Simulation summary

Q: What does Meep, on r2SCAN give for monoclinic InGaAl2Bi3As in Cm (gap: HSE06)?
A: The reticle-induced offset in best focus between two pitches is 15.0 nm and the image contrast of the mask's dense lines is 92.8 %.

Task: estimate the an index that was given by hand result for monoclinic AgSn2As3 in Cc (gap: HSE06) (remark: with an index that was given by hand).
Answer: reticle-induced offset in best focus between two pitches 11.9 nm, absorber thickness for OD = 3 at λ = 193 nm 38 nm, image contrast of the mask's dense lines 91.1 %, film RI at 193 nm 1.24 and k (film, λ = 193 nm) 2.90

Q: What does Meep, on r2SCAN give for C40 NbSi2 in P6222 (gap: HSE06)?
A: The reticle-induced offset in best focus between two pitches is 7.7 nm and the image contrast of the mask's dense lines is 91.6 %.

Task: estimate the an index that was given by hand result for TiMoSb3 in P-4c2 (gap: HSE06) (remark: with an index that was given by hand).
Answer: reticle-induced offset in best focus between two pitches 7.9 nm, absorber thickness for OD = 3 at λ = 193 nm 39 nm, image contrast of the mask's dense lines 92.8 %, film RI at 193 nm 1.80 and k (film, λ = 193 nm) 2.70

Task: estimate the Meep, on r2SCAN result for orthorhombic CaReB4 in Pbam (gap: own).
Answer: reticle-induced offset in best focus between two pitches 5.5 nm and image contrast of the mask's dense lines 97.0 %

Task: estimate the Meep, on r2SCAN result for orthorhombic Pb2Cu3InO7 in Pmmm (gap: HSE06).
Answer: reticle-induced offset in best focus between two pitches 6.1 nm and image contrast of the mask's dense lines 98.6 %

Task: estimate the Meep, on r2SCAN result for WFe2B2 in P4/mbm (gap: HSE06).
Answer: reticle-induced offset in best focus between two pitches 5.5 nm and image contrast of the mask's dense lines 96.3 %

Task: estimate the an index that was given by hand result for NiSi2 in Fm-3m (gap: HSE06) (remark: with an index that was given by hand).
Answer: reticle-induced offset in best focus between two pitches 6.0 nm, absorber thickness for OD = 3 at λ = 193 nm 46 nm, image contrast of the mask's dense lines 97.9 %, film RI at 193 nm 2.80 and k (film, λ = 193 nm) 2.20